Simulation summary

| Formula | Symmetry | System | Functional | Electron work function [eV] | lab value |
|---|---|---|---|---|---|
| PtSnO$_4$(101) surface | P2/m | - | DFT (r2SCAN) | 6.25 | - |
| hexagonal niobium disilicide(11-21) surface | - | - | DFT (r2SCAN) | 4.32 | NbSi2 (P6222): work function 4.19 eV (298 K) |
| TaSi$_2$ (tantalum disilicide) | I4/mmm | (102) slab | DFT (PBEsol) | 4.65 | TaSi2 (P6222): work function 4.71 eV (298 K) |
| Mg$_2$TiB$_6$(311) surface | Pbam | - | DFT (r2SCAN) | 4.06 | - |
| WOI$_4$(530) surface | I4/m | - | DFT (r2SCAN) | 5.68 | - |
| Rb$_3$Ag(100) surface | P2$_1$/m | - | DFT (r2SCAN) | 1.97 | - |
| V$_2$NH(01-11) surface | P-3m1 | - | DFT (PBEsol) | 3.96 | - |
| epsilon-dititanium nitride(310) surface | - | - | DFT (r2SCAN) | 4.07 | - |
| TiNb$_2$C$_3$(130) surface | Immm | - | DFT (r2SCAN) | 3.63 | - |
| Zr$_6$N$_5$(131) surface | C2/m | - | DFT (r2SCAN) | 2.59 | - |
| Pt3Ga7 | Im-3m | (211) surface | DFT (r2SCAN) | 4.34 | - |
| Co$_3$P (tricobalt phosphide) | Pnma | (201) slab | DFT (r2SCAN) | 4.63 | - |